First-principles data

CO on GaN(0001) with 75% of top Ga sites capped by NH<sub>2</sub> and 25% by NH<sub>3</sub>, non-dissociative adsorption, θ = 0.95 nm⁻² | RPBE-D3//r2SCAN+rVV10 (remark: not checked against measurements; the slab has an unscreened polarization field) | adsorption energy (negative if bound) -0.14 eV
WSi2 (space group I4/mmm), Co on W's site | r2SCAN + defect scattering theory (remark: not checked against measurements; only the initial slope, as a whole at.% may add far less; may not be converged with the cell's size; it's magnetic in only some functionals) | residual resistivity in the dilute limit (averaged over directions) 62.8 μΩ cm per at.% | residual resistivity in the dilute limit (along a) 83.9 μΩ cm per at.% | residual resistivity in the dilute limit (along c) 20.8 μΩ cm per at.%
titanium segregated at the Cu(111)∥N-terminated wz-AlN(000-1) coincidence interface, 1 solute per 0.72 nm², 13:9 surface unit cell match, twist angle 13.9°, AlN strain -2.2% and -2.2% | DFT (r2SCAN) (remark: this method missed its lab check; an idealized interface, with no sites tried inside the AlN; the fracture surfaces are metastable; the conductor would break within itself first; includes a transfer of charge that parted faces wouldn't have) | Rice-Wang change in the work of separation per solute atom (negative if embrittling) (solute on the AlN fracture surface) -3.87 eV | change in the work of separation per area (solute on the AlN fracture surface) -0.86 J/m²
Ti<sub>6</sub>O (space group P-31c), at the r2SCAN equilibrium geometry | DFT (r2SCAN) | product ρλ of resistivity and mean free path (constant mean free path, along a) 26.0 ×10⁻¹⁶ Ω m² | product ρλ of resistivity and mean free path (constant mean free path, along c) 22.1 ×10⁻¹⁶ Ω m² | product ρλ of resistivity and mean free path (constant mean free path, from the conductivity's mean over directions) 24.6 ×10⁻¹⁶ Ω m²
the reaction BH2OC(CF3)(CHC(CF3)(O))* → BHOC(CF3)(CHC(CF3)(O))* + H* on Cu(111) | harmonic transition-state theory on rev-vdW-DF2 (remark: this method missed its lab check on barriers) | log10 of the forward rate constant in s⁻¹ (200 °C) 10.7 | log10 of the forward rate constant in s⁻¹ (300 °C) 11.2 | log10 of the forward rate constant in s⁻¹ (400 °C) 11.5 | log10 of the backward rate constant in s⁻¹ (300 °C, per site at unit coverages) 10.9 | log10 of the reaction probability per collision from the gas (300 °C) -4.8
gas-phase reaction Sc(nPr)3 → ScH(nPr)2 + propene | ωB97M-V//PBE0-D3(BJ) (remark: not checked against measurements; the saddle lies below the separated products) | activation enthalpy at 298 K (one step) 72.7 kJ/mol | Gibbs energy of activation at 298 K and 1 bar (one step) 71 kJ/mol | Gibbs energy of activation at 500 K and 1 bar (one step) 71 kJ/mol | Gibbs energy of activation at 700 K and 1 bar (one step) 72 kJ/mol
reaction RuCp(CO)* → Ru(CO)* + (Cp)* on Ru(0001) | harmonic transition-state theory on rev-vdW-DF2 (remark: this method missed its lab check on barriers; close to its periodic image, so may depend on the cell's size; DFT didn't follow the whole path) | log10 of the forward rate constant in s⁻¹ (200 °C) 5.8 | log10 of the forward rate constant in s⁻¹ (300 °C) 6.9 | log10 of the forward rate constant in s⁻¹ (400 °C) 7.8 | log10 of the backward rate constant in s⁻¹ (300 °C, per site at unit coverages) 7.4
baddeleyite (ZrO<sub>2</sub>), interstitial N (N<sub>i</sub>), charge +3, C1 symmetry, local vibrational mode: the 2nd highest of 3, mainly a stretch of O-N | RPBE at r2SCAN's lattice (remark: its lab check passed, but had no case like this) | harmonic wavenumber 1155 cm-1
near-interface N dangling bond back-bonded to two Si for Si<sub>3</sub>N<sub>4</sub> on Si(001), 0.1 Å into the amorphous Si3N4 from interface 1, total charge 0, reaction: N• + H2 → N-H + H | HISS (remark: one path at one site in one model; the released atom ends up bonded, not free; a carrier stays in the bands, so the reacting atoms have another charge; not checked against measurements) | forward barrier 0.74 eV | reverse barrier 1.56 eV | reaction energy (final less initial state) -0.82 eV
bridged organosilica glass (SiCOH) with 25% CH<sub>2</sub> and 75% O bridges (simulated as Si<sub>32</sub>C<sub>16</sub>O<sub>48</sub>H<sub>32</sub>), reaction Si-O + H2 → Si-H + H-O of one molecule with one Si-O bond, one bond selected for low E<sub>TS</sub>, r = 1.63 Å, θ(Si–O–Si) = 138°, nearest neighbors of attacked Si: 3 O and 1 C, of leaving O: 2 Si | transition-state theory on r2SCAN+rVV10 (remark: not checked against measurements; the glass is a bond-switching model; may be several orders of magnitude too high; no tunnelling or back reaction) | log10 of the rate constant in s⁻¹ (once the molecule is beside the bond, 25 °C) -29.2 | log10 of the rate per bond in s⁻¹ (in equilibrium with the gas at 1 bar, 25 °C) -31.0
α-quartz SiO<sub>2</sub>, C replacing O paired with C replacing O (C<sub>O</sub>–C<sub>O</sub>), charge +1, spin 1/2, about C1 symmetry, nucleus: O with 2 Si at 1.59 to 1.62 Å, 3.78 Å from the atom with the most spin | hybrid DFT (HSE06) (remark: this charge is never the stable one) | net p spin on the atom (in its PAW sphere) 0.008 electrons
h-BN (space group P63/mmc), Er on B's site | r2SCAN+rVV10 with HSE06 band edges (remark: may be too deep; the host's gap may be too narrow; 4f levels left out) | transition level above valence band (0/-1) 5.09 eV | transition level below conduction band (0/-1) 0.42 eV
Si<sub>0.5</sub>Ge<sub>0.5</sub>(100)-(2×1), with one H on each dimer atom, etch step (*Ge)2(*SiH)GeH + HCl(g) → (*Ge)2(*SiH)GeCl + H2(g) (HCl replacing H), cell area 1.22 nm² | rev-vdW-DF2//r2SCAN+rVV10 (remark: r2SCAN+rVV10 missed its lab check on barriers; one random arrangement of the alloy) | activation barrier (from the adsorbed state) 1.03 eV | transition-state energy (relative to the separated reactants) 0.85 eV | reverse barrier (from the adsorbed products) 1.63 eV | overall barrier (largest rise from any state to a later one, desorption included) 1.03 eV
Lu-doped wurtzite AlN with Lu on 25% of cation sites, fully relaxed, one Al<sub>36</sub>Lu<sub>12</sub>N<sub>48</sub> SQS, uniform switching through the layered hexagonal (P6_3/mmc) structure | DFT (LDA) (remark: the same calculation in r2SCAN+rVV10 missed its lab check; real films switch at far lower fields) | intrinsic coercive field from the path's steepest slope (forward) 19.5 MV/cm | intrinsic coercive field from the path's steepest slope (backward) 18.2 MV/cm
the aqueous cleavage of the Ge-N bond of Ge(OH)3-NHGeH3 (a cluster model of germanium oxynitride) by F⁻, 3 further explicit waters, etchant at 1 mol/L, associative path | PBE0-D3(BJ)/SMD//B3LYP-D4 (remark: this method missed its lab check) | Gibbs energy of the reactant complex relative to the separated reactants (25 °C) 16.3 kJ/mol | Gibbs energy of the first transition state relative to the separated reactants (Ge-F forms, 25 °C) 34.7 kJ/mol | Gibbs energy of the first intermediate relative to the separated reactants (adduct, 25 °C) 22.1 kJ/mol | Gibbs energy of the second transition state relative to the separated reactants (H transfer, 25 °C) 44.8 kJ/mol | Gibbs energy of the second intermediate relative to the separated reactants (adduct, 25 °C) 42.9 kJ/mol | Gibbs energy of the third intermediate relative to the separated reactants (adduct, 25 °C) 34.0 kJ/mol
oxidative addition reaction Co(CO)<sub>2</sub>(NO) + HCl → CoHCl(CO)<sub>2</sub>(NO) in the gas phase | r2SCAN-D4//ωB97X-D3(BJ) (remark: the same calculation in ωB97M-V missed its lab check on transition metals' reaction enthalpies; spin-contaminated; the path may end in a higher isomer of the product) | reaction enthalpy at 298 K -38.5 kJ/mol
melt-quenched amorphous InGaZnO<sub>4</sub> (quench rate 270 K/ps), In atom (bonded to 5 O; 3.71 Å from the defect) at an O vacancy (charge 0; the missing O was bonded to 2 In and 2 Zn; nearest metals In at 1.4 Å, Zn at 2.0 Å, Zn at 2.0 Å, Zn at 3.3 Å and Ga at 3.3 Å) | DFT (r2SCAN) (remark: not checked against measurements; a learned potential made the glass; the structure isn't a minimum in HSE06; includes a lasting rearrangement of the glass; with the core hole its sign may differ) | initial-state In 1s binding-energy shift (relative to its element's mean in the defect-free film) 0.17 eV | initial-state In 1s binding-energy shift (relative to the same atom without the defect) 0.11 eV
beta-Si<sub>3</sub>N<sub>4</sub> (0001) with 6.0 OH and 6.0 NH groups per nm², full inhibitor layer of trimethoxy(propyl)silane (bound by Si(nPr)(OMe)3 + H* → SiC5H13O2* + CH4O), in-plane cell area 1.50 nm², areal density of 2.0 molecules/nm² | r2SCAN+rVV10 (remark: this method missed its lab check on layers' densities and losses; the slab has a lower form; this layer may not form) | mean reaction energy per molecule -0.83 eV | reaction energy of putting back the most weakly held molecule -1.01 eV
gaseous Sb(OEt), name: ethoxoantimony | binary-encounter-Bethe (BEB) theory on Hartree-Fock orbitals with an ωB97M-V threshold (remark: not checked against measurements) | total electron-impact ionization cross section at 50 eV 10.9 Å² | total electron-impact ionization cross section at 70 eV 11.3 Å² | total electron-impact ionization cross section at 100 eV 10.8 Å² | total electron-impact ionization cross section at 200 eV 8.44 Å² | total electron-impact ionization cross section at 500 eV 4.90 Å² | total electron-impact ionization cross section at 1000 eV 2.95 Å²
gas-phase reaction Al(N(CH3)2)2I → Al(N(CH3)2)2 + I | r2SCAN-D4//PBE0-D3(BJ) (remark: not checked against measurements) | reaction enthalpy at 298 K 345.8 kJ/mol
process CH<sub>3</sub>C(O)OOH + SiH<sub>3</sub>(GeH<sub>3</sub>) → CH<sub>3</sub>COOH + SiH<sub>2</sub>(OH)(GeH<sub>3</sub>) in the aqueous phase, 1 mol dm⁻³ in pure water, undissociated forms, no explicit solvent | r2SCAN-D4/SMD//B3LYP-D4 (remark: checked against only a few measurements) | Gibbs energy of reaction at 25 °C -397.0 kJ/mol
Ir(111), with a quarter layer of O in fcc hollows (2×2), S atom (bonded to 3 Ir of the surface) of adsorbed atomic S, coverage 0.98 per nm² | RPBE ΔSCF on r2SCAN+rVV10 geometries | core-level S 2p3/2 binding energy (from the Fermi level, calibrated to one measured line) 162.05 eV
the reaction BO* → B* + O* on Al/Co-terminated CoAl(110) | harmonic transition-state theory on r2SCAN+rVV10//rev-vdW-DF2 (remark: the same calculation in rev-vdW-DF2 missed its lab check on barriers; the slab's lower magnetic state isn't used) | log10 of the forward rate constant in s⁻¹ (200 °C) -3.4 | log10 of the forward rate constant in s⁻¹ (300 °C) -0.7 | log10 of the forward rate constant in s⁻¹ (400 °C) 1.2 | log10 of the backward rate constant in s⁻¹ (300 °C, per site at unit coverages) 5.2
a-InGaZnO (In:Ga:Zn = 1:1:2), O atom (of a hydroxyl; neighbours Zn at 2.05 Å (which has 5 O), Zn at 2.06 Å (4 O), In at 2.37 Å (5 O); H at 0.966 Å; 0.97 Å from the defect) at interstitial H (charge +1; as a hydroxyl; nearest metals Zn at 2.5 Å, Zn at 2.6 Å, In at 2.8 Å, Zn at 2.8 Å and Zn at 2.9 Å) | HSE06 ΔSCF on r2SCAN geometries (remark: a learned potential made the glass; without the cell's charged background, about 0.2 eV higher per unit of positive charge) | core-level O 1s binding-energy shift (relative to its element's mean in the defect-free film) 1.79 eV
SiO2 on Si0.5Ge0.5(001) strained to Si, Si dangling bond (backed by two Si and one Ge, a centre of the Pb family) near the interface, 0.9 Å into the Si0.5Ge0.5 from interface 1, total charge +1, reaction: Si-H + H on an anion → bare Si + H2 | hybrid DFT (HSE06) (remark: one path at one site in one model; this method missed its lab check) | reverse barrier 0.20 eV
the gas-phase dissociative ionization e⁻ + GeH3(OH) → GeH2(OH) + H⁺ + 2 e⁻ | PBE0-D3(BJ)//ωB97X-D3(BJ) (remark: not checked against measurements) | thermochemical threshold energy at 0 K 17.01 eV
CHCCH* + O* -> CHCC* + OH* on Mo (321) | RPBE//rev-vdW-DF2 | activation barrier from the separately adsorbed reactants 1.33 eV
freestanding rutile-type SnO<sub>2</sub> (P42/mnm) nanosheet with (100) faces and a thickness of 3 cation layers, uncovered surfaces | one-shot HSE06 on r2SCAN+rVV10 orbitals and geometries (remark: not checked against measurements; the k-mesh can miss a band edge) | ionisation energy (mean of both faces) 9.02 eV
amorphous Ga-Zn oxide (Ga:Zn = 1:1), Zn atom (neighbours O at 2.02, 2.02, 2.08, 2.10 and 2.12 Å; nearest metal Ga at 2.90 Å; 4.94 Å from the defect) at an O vacancy (charge +1; the missing O was bonded to 2 Ga and 1 Zn; nearest metals Ga at 1.6 Å, Ga at 1.8 Å, Zn at 2.5 Å, Ga at 3.0 Å and Zn at 3.3 Å) | HSE06 on r2SCAN geometries (remark: not checked against measurements; a learned potential made the glass; the isotropic part lacks core polarization; this form is never the stable one in HSE06) | isotropic ⁶⁷Zn hyperfine coupling 7.6 MHz | principal ⁶⁷Zn hyperfine value (smallest in size) 6.8 MHz | principal ⁶⁷Zn hyperfine value (middle in size) 7.3 MHz | principal ⁶⁷Zn hyperfine value (largest in size) 8.8 MHz
the gas-phase reaction AlCl2(O2CH) → AlCl2 + O2CH | a collision-limit estimate on ωB97M(2)//PBE0-D3(BJ) (remark: not checked against measurements) | log10 of an upper bound on the high-pressure rate constant in s⁻¹ (200 °C) -43.1 | log10 of an upper bound on the high-pressure rate constant in s⁻¹ (300 °C) -32.2 | log10 of an upper bound on the high-pressure rate constant in s⁻¹ (400 °C) -24.5
gas-phase DI channel e⁻ + TeO<sub>2</sub>Br<sub>2</sub> → 2e⁻ + TeOBr<sub>2</sub>⁺ + O | B2GP-PLYP-D3(BJ)//ωB97X-D3(BJ) (remark: not checked against measurements) | thermochemical threshold energy at 0 K 12.09 eV
diamond-cubic Ge (space group Fd-3m), La on Ge's site | DD-RSH-CAM | distance from the La atom to its nearest neighbour, Ge (charge +1) 2.82 Å | displacement of the La atom from the lattice site (charge +1) 1.32 Å | distance from the La atom to its nearest neighbour, Ge (charge -1) 2.84 Å | displacement of the La atom from the lattice site (charge -1) 1.29 Å